Simulation summary

LaGe2TaO8 [I-4, #82]; hybrid DFT (HSE06); calculated electronic band gap: 4.78 eV
AsNS2F6 [C2/m, #12], at 1 GPa; r²SCAN+D3(BJ); lowest zone-center optical phonon frequency (negative if imaginary): 65.43 cm⁻¹
LuZnGa5 [P4/mmm, #123]; BEEF-vdW; atomic volume: 19.6 Å³/atom
CsKPdICl3 [Pm]; HISS; calculated electronic band gap: 2.90 eV
AgAuCd2Ga2Te6 [P1]; SOGGA; atomic volume: 30.8 Å³/atom
ordered MnIn0.5Al0.5 [P4/mmm, #123]; hybrid DFT (HSE06); net magnetic moment μ: 2.04 μB/atom
RhNi2Zn3 [P4/mmm]; DFT (r2SCAN); formation energy per atom: -0.32 eV/atom
MgBe4S2Se3 [Imm2, #44]; DFT (r2SCAN); static dielectric constant ε0: 7.8
CdZn3S3Te [P3m1]; GW (G0W0@HSE06); calculated electronic band gap: 1.60 eV
ZnSiN2 [R3m], at 9 GPa; GW (G0W0@r²SCAN); calculated electronic band gap: 2.39 eV
Cs2PdS2 [Immm, #71]; WC; formation energy per atom: -0.95 eV/atom
HgBe5S3Se3 [P3m1, #156]; DFT (PBEsol); bulk modulus B0: 79 GPa
NiAs-type BeTe [P63/mmc]; hybrid DFT (HSE06) (remark: doubtful: it includes the strain energy of another functional's geometry); E − EZB: 549.6 meV atom⁻¹
SrAg2Zn [R-3m]; N12; formation energy per atom: -0.11 eV/atom
ZrPb2CGe2 [I-4m2, #119]; DFT (PBEsol); mass per unit volume: 7.995 g/cm3; mean NN distance: 2.489 Å; cell length a: 3.409 Å; unit cell dimension c: 23.69 Å; Zr-site bond length averaged over the 4 nearest neighbours: 2.735 Å
Nb5WC3N3 [P3m1, #156]; DFT (PBEsol); atomic volume: 10.6 Å³/atom